First-principles data

Q: What does DFT-PBEsol give for TiAuZn2 (F-43m) (lattice parameters set to TiPdZn2 values)?
A: The calculated band gap is 0.00 eV.